First-principles data

With r2SCAN on PBEsol geometries, we obtain for S randomly substituted for W in W (Im-3m) (12.0 for every 100 atomic sites of the perfect crystal) (remark: not fully relaxed) a density of states at the Fermi level of 0.49 states/(eV atom).
With DFT-r2SCAN, we obtain for a free-standing 2.45 nm thick (0001) film of Ta2N (P-3m1) (15 atomic layers, both faces Ta-terminated and cut 1.26 Å above the next N layer) a density of states at the Fermi level of 0.340 states/(eV atom).
Calculations on randomly placed Cu atoms on Al sites in Al3Sc (Pm-3m) (2.9 per 100 lattice sites, or 4% of the Al sites) with LDA on PBEsol geometries yield a density of states at the Fermi level of 0.32 states/(eV atom).
With DFT-r2SCAN, we obtain for a free-standing [001] nanowire (d = 1.51 nm) of NiSi (Pnma) (wire stoichiometry Ni42Si42, 84 atoms in the 1D unit cell) (remark: partly reconstructed from the ideal cut) a density of states at the Fermi level of 0.347 states/(eV atom).